Simulation summary

compound & symmetry & case & theory & remark & result \\
\hline
TaW₇ & P4/mmm, #123 & Pb replacing Ta (PbTa), substitution level 1/4 & SOGGA & - & D(E) averaged from about 0.4 eV below to about 0.4 eV above EF 0.419 states/eV per atom \\
SrZn₂ & P6₃/mmc, #194 & Mg replacing Zn (MgZn) (6-fold site), substitution level 1/24 & DFT-PBEsol & - & D(E) averaged from about 0.4 eV below to about 0.4 eV above EF 0.541 states/eV per atom \\
Zr₁₀Mo₁₀B₂C₁₃ & P1, #1 & far configuration & DFT-PBEsol & doubtful: the cells may differ in a second way, such as a distortion that only some of them made, so their differences needn't come from the stated change & E_int of the pair (< 0 for attraction) 0.286 eV \\
VZnGa₂ & - & (100)-oriented film, thickness of about 9 Å, with substitution of the outermost V by Nb & DFT-HSE06 & - & magnetic moment per atom 0.25 μB/atom \\